First-principles data

[DFT-PBEsol] YScInN3 (P3m1): me* = 0.46 m_e
[DFT-PBEsol] OsAs2 (Pnnm), at the lattice parameters of FeAs2: me* = 0.53 m_e
[WC] 3C-silicon carbide (F-43m), +2% axial strain along [110] at fixed cross-section (remark: doubtful: the result may have an error that comes from the set-up or the analysis): me* = 0.30 m_e [observed: unstrained SiC (zincblende, F-43m): electron mass = 0.31 m_e]
[DFT-PBEsol] T2-MgAl2C2, pressurized to 2 GPa: me* = 0.35 m_e
[DFT-PBEsol] Li8Te3O (Pm-3m): me* = 0.38 m_e
[DFT-PBE] rock-salt strontium sulfide, +4.5% shear, axes [001] and [110] (remark: doubtful): me* = 0.40 m_e
[WC] cubic aluminum arsenide, pressurized to 1.5 GPa: me* = 0.31 m_e [observed: AlAs (F-43m) at ambient pressure: electron mass = 0.35 m_e (density-of-states, approximate)]
[DFT (LDA)] Li2CN2 (lithium cyanamide) (I4/mmm), -1.5% equibiaxial strain in (001): me* = 0.68 m_e
[DFT-PBE] zinc-blende AlP (F-43m), at 1 GPa: me* = 0.32 m_e
[non-SCC DFTB (tight binding)] w-BN (P63mc): me* = 0.74 m_e
[DFT (LDA)] lime (calcium oxide), uniaxially strained by +0.8% along [111]: me* = 0.55 m_e [observed: unstrained CaO (phase not stated): electron mass = 0.5 m_e (700 K, Hall mobility)]
[DFT-PBEsol] MgZn2O3 (I-4m2), uniaxially strained by +1.5% along [001]: me* = 0.22 m_e
[DFT-r2SCAN] soda niter (sodium nitrate): me* = 2.60 m_e
[r2SCAN+D3(BJ)] GaAl2P3 (I-4m2), +1.6% uniaxial strain along [001]: me* = 0.34 m_e
[PBEsol+D3(BJ)] GaAl2P2As (P3m1), +3% equibiaxial strain in (0001): me* = 0.14 m_e
[PBEsol+D3(BJ)] half-Heusler lithium zinc phosphide, pressurized to 12 GPa: me* = 0.31 m_e
[vdW-DF-cx] ScInN2 (R3m), at 2.5 GPa: me* = 0.21 m_e
[DFT (LDA)] zircon-type LuVO4 (I41/amd): me* = 1.01 m_e
[DFT-PBEsol] zinc-blende beryllium telluride, uniaxially strained by +1% along [111]: me* = 0.34 m_e
[SCAN] fluorite-type barium chloride, pressurized to 6 GPa: me* = 0.88 m_e
[DFT-PBEsol] rock-salt calcium selenide, pressurized to 4 GPa: me* = 0.34 m_e
[DFT-PBE] HfNiGe (F-43m), -3.6% biaxial (001) strain at constant perpendicular cell length (remark: doubtful): me* = 0.65 m_e
[DFT-r2SCAN] AlBAs2 (P-4m2), +2% biaxial (001) strain at constant perpendicular cell length (remark: doubtful): me* = 0.21 m_e
[DFT-PBEsol] cadmoselite (cadmium selenide), -3% equibiaxial strain in (0001): me* = 0.05 m_e [observed: unstrained CdSe (wurtzite, P63mc): electron mass = 0.13 m_e (300 K)]